Computed values

* amorphous SiO2 with 4.1 OH per nm², reaction O-H* + Ru(acac)2(CO)2 → O-Ru(acac)(CO)2* + Hacac (Ru(acac)2(CO)2 = bis(acetylacetonato)dicarbonylruthenium) at a full inhibitor layer of acetic acid (bound by AcOH + OH* → C2H3O2* + H2O; 3.4 per nm²), less one molecule per cell,, 1.45 nm² cell, gas at 10 Pa: transition-state theory on optB88-vdW//r2SCAN+rVV10 (remark: not checked against measurements; one patch of a glass that a learned potential made; the slab has a lower form; with estimated vibrations) Arrhenius activation energy of the reaction from the adsorbed state at 250 °C 1.29 eV, decadic logarithm of the rate coefficient in s⁻¹ for reaction out of the adsorbed state at 250 °C -1.1, log10 of the backward rate constant (s⁻¹) at 250 °C 6.7, EA (Arrhenius) for volatile product desorption at 250 °C 1.01 eV, log10[k_des(product) (s⁻¹)] at 250 °C 9.2, log10 of the probability of reaction per gas-surface collision at 250 °C -8.5
* Mo (110), bare, reaction Mo(CO)6 → Mo(CO)5* + CO* at a full inhibitor layer of 1-hexyne (bound by BuCCH → C6H9* + ½ H2; 5.9 per nm²), 1.54 nm² periodic slab, gas held at 10 Pa: transition-state theory on optB88-vdW//r2SCAN+rVV10 (remark: not checked against measurements; from a constrained structure, not a true saddle; with estimated vibrations) Arrhenius activation energy of the reaction from the adsorbed state at 250 °C 5.47 eV, decadic logarithm of the rate coefficient in s⁻¹ for reaction out of the adsorbed state at 250 °C -43.7, log10 of the probability of reaction per gas-surface collision at 250 °C -56.9
* Ru (0001), bare, reaction BuNH2 → C4H10N* + H* (by C-H scission; BuNH2 = butylamine), 1.01 nm² periodic slab, gas held at 10 Pa: transition-state theory on optB88-vdW//r2SCAN+rVV10 (remark: r2SCAN+rVV10 missed its lab check on sticking probabilities) Arrhenius activation energy of the reaction from the adsorbed state at 250 °C 0.59 eV, decadic logarithm of the rate coefficient in s⁻¹ for reaction out of the adsorbed state at 250 °C 7.1, log10 of the backward rate constant (s⁻¹) at 250 °C 6.6, log10 of the probability of reaction per gas-surface collision at 250 °C 0.0
* OH-terminated amorphous Al₂O₃ (7.2 OH nm⁻²), reaction [C6H6N]* + MoOCl4 → Cl* + [C6H6N]MoOCl3 at a full inhibitor layer of aniline (bound by aniline + OH* → C6H6N* + H2O; 4.5 per nm²), less one molecule per cell,, 1.11 nm² periodic slab, gas held at 10 Pa: transition-state theory on r2SCAN+rVV10 (remark: not checked against measurements; from a constrained structure, not a true saddle; one patch of a glass that a learned potential made; the slab has a lower form; with estimated vibrations) Arrhenius activation energy of the reaction from the adsorbed state at 400 °C 0.76 eV, log10 of the first-order pre-exponential factor for reaction of the adsorbed species in s⁻¹ at 400 °C 13.2, decadic logarithm of the rate coefficient in s⁻¹ for reaction out of the adsorbed state at 400 °C 7.5, log10 of the probability of reaction per gas-surface collision at 400 °C -1.0
* amorphous Si3N4 with 4.3 NH2 and 4.3 NH per nm², carrying the product of N-H* + Ru(EtCp)(dmpd) → N-Ru(EtCp)* + Hdmpd, reaction Ru(EtCp)* + H2 → RuH(EtCp)* + H* (with that H on an atom that held the fragment), 1.16 nm² periodic slab, gas held at 10 Pa: transition-state theory on optB88-vdW//r2SCAN+rVV10 (remark: not checked against measurements; a higher saddle may lie on the way; an unconfirmed saddle; from a constrained structure, not a true saddle; includes a rearrangement of the surface; its edge-sharing tetrahedra may be unusually reactive; one patch of a glass that a learned potential made; the precursor's own reaction is doubtful; the reference surface relaxed to a lower form; the slab has a lower form) Arrhenius activation energy of the reaction from the adsorbed state at 250 °C 0.98 eV, decadic logarithm of the rate coefficient in s⁻¹ for reaction out of the adsorbed state at 250 °C 3.5, lg(rf / s⁻¹) per site, reverse reaction excluded, T = 250 °C -5.6
* W (110), bare, reaction Mo(NtBu)2(NMe2)2 → Mo(NtBu)2(NMe2)* + NMe2* (Mo(NtBu)2(NMe2)2 = bis(tert-butylimido)bis(dimethylamido)molybdenum) at a full inhibitor layer of 3-hexyne (bound by hexyne → C6H9* + ½ H2; 3.4 per nm²), less one molecule per cell,, 1.48 nm² periodic slab, gas held at 10 Pa: transition-state theory on optB88-vdW//r2SCAN+rVV10 (remark: not checked against measurements; a higher saddle may lie on the way; the inhibitors move aside, over an unknown barrier; with estimated vibrations) Arrhenius activation energy of the reaction from the adsorbed state at 250 °C 3.88 eV, decadic logarithm of the rate coefficient in s⁻¹ for reaction out of the adsorbed state at 250 °C -28.1, log10 of the probability of reaction per gas-surface collision at 250 °C -37.8
* OH-terminated amorphous HfO₂ (6.7 OH nm⁻²), reaction O-H* + MoO2Cl2 → O-MoO2Cl* + HCl at a full inhibitor layer of butylphosphonic acid (bound by BuPO3H2 + OH* → PC4H10O3* + H2O; 3.3 per nm²), less one molecule per cell,, 1.19 nm² periodic slab, gas held at 10 Pa: transition-state theory on HSE06-D3(BJ)//r2SCAN+rVV10 (remark: not checked against measurements; one patch of a glass that a learned potential made; with estimated vibrations) Arrhenius activation energy of the reaction from the adsorbed state at 400 °C 0.89 eV, decadic logarithm of the rate coefficient in s⁻¹ for reaction out of the adsorbed state at 400 °C 6.6, log10 of the backward rate constant (s⁻¹) at 400 °C 10.5, log10 of the probability of reaction per gas-surface collision at 400 °C -2.6
* clean TiN(100), reaction [C2H3O2]* + MoCl5 → Cl* + [C2H3O2]MoCl4* at a full inhibitor layer of acetic acid (bound by AcOH → C2H3O2* + ½ H2; 5.6 per nm²), 1.78 nm² periodic slab, gas held at 10 Pa: transition-state theory on rev-vdW-DF2//r2SCAN+rVV10 (remark: not checked against measurements; each molecule is taken to wait as the bound ion; from a constrained structure, not a true saddle; the adsorbed precursor is ionized, so this holds only at about one per cell; with estimated vibrations) Arrhenius activation energy of the reaction from the adsorbed state at 400 °C 0.89 eV, decadic logarithm of the rate coefficient in s⁻¹ for reaction out of the adsorbed state at 400 °C 4.1, lg(rf / s⁻¹) per site, reverse reaction excluded, T = 400 °C 1.2